| Crystal | Space group | Case | Theory | Result |
|---|---|---|---|---|
| monoclinic Al2S3 | Cc | - | r2SCAN shifted to the HSE06 gap | refractive index at 589 nm in a direction 17° from the a axis 2.20; n (E ∥ b, λ = 589 nm) 2.21; n(589 nm) at 49° from c 2.23 |
| tetragonal TiNbMnFe | P4mm | - | r²SCAN | 400–700 nm absorption cross section per volume of a sphere in water in the small-particle limit 7.6 μm²/μm³; 700–1350 nm absorption cross section per volume of a sphere in water in the small-particle limit 3.2 μm²/μm³ |
| monoclinic EuAsO2I | P2_1/m | Eu-151 Moessbauer spectrometry | r²SCAN | isomer shift at Eu nuclei (EuF3 standard) -13.0 mm/s; quadrupole coupling eQV_zz at the Eu site 12.43 mm/s; principal EFG component Vzz at the Eu site 9.89 ×10²¹ V/m²; EFG asymmetry (Eu) 0.80 |
| tetragonal La9In4 | I4/m | - | r²SCAN | spontaneous magnetization 0.023 T; spin polarization at the Fermi level -14 % |
| monoclinic AuScS2 | C2/c | - | r²SCAN | magnitude of the S quadrupole coupling constant 12.2 MHz; max. NQR freq. (S) 6.09 MHz |
| hexagonal AlZr4N2S | P-6m2 | - | r²SCAN | formation energy per atom -1.5 eV/atom |
| tetragonal Pd6AuSb | P4/mmm | - | r²SCAN | incompressibility 171 GPa |
| tetragonal Sm2Ru5Ga9 | I4/mmm | - | r²SCAN | unscreened Drude plasma frequency ħω_p 2.33 eV; lowest unscreened intraband plasma energy over electric-field directions 2.19 eV; lowest plasmon energy ħω_pl 17.05 eV; solar absorptance αs (opaque) 50 %; light transmittance τv of a 10 nm layer 25 %; width of the photon-energy range with hyperbolic dispersion 0.00 eV |